- reaction NH2OH + Si(OH)(NH2)2(NHSiH3) → Si(OH)(NH2)2(ONH2) + SiH3(NH2) in aqueous solution, 1 mol dm⁻³ in pure water, undissociated forms, no explicit solvent: ωB97M-V/SMD//B3LYP-D4 (remark: checked against only a few measurements) change in Gibbs energy on reaction at 25 °C -26.4 kJ/mol, reaction electronic energy -21.6 kJ/mol